{"compound": "thermal ALD of Mo₅Si₃ on Si-terminated Mo₅Si₃(110) using MoO₂Br₂, SiHCl₃ and H₂ in sequence", "system": "doses: 10 Pa for 2 s then 100 Pa for 10 s then 100 Pa for 10 s, with 5 s purges", "method": "a mean-field microkinetic model on rev-vdW-DF2 (worse than guessing on published processes)", "remark": "this model missed its lab check; some by-products' volatility is assumed; saturation is unsure, as dense layers rebuild the surface; no growth of Mo5Si3, with solid SiO2 favoured; that may be false, as this functional puts deposition too far uphill", "net Mo growth per cycle (100 °C) [atoms/nm²]": 0.00, "net Si growth per cycle (100 °C) [atoms/nm²]": 0.00, "net Mo growth per cycle (200 °C) [atoms/nm²]": 0.00, "net Si growth per cycle (200 °C) [atoms/nm²]": 0.00, "net Mo growth per cycle (300 °C) [atoms/nm²]": 0.00, "net Si growth per cycle (300 °C) [atoms/nm²]": 0.028}
{"compound": "thermal ALD of MoSi2 on Si-terminated tetragonal MoSi2(112) from Mo(PF3)6, then SiH3CH3", "system": "doses: 10 Pa for 2 s then 100 Pa for 10 s, with 5 s purges", "method": "a mean-field microkinetic model on rev-vdW-DF2 (worse than guessing on published processes)", "remark": "this model missed its lab check; saturation is unsure, as dense layers rebuild the surface; no growth of MoSi2; that may be false, as this functional puts deposition too far uphill", "net Mo growth per cycle (100 °C) [atoms/nm²]": 0.00, "net Si growth per cycle (100 °C) [atoms/nm²]": 0.00}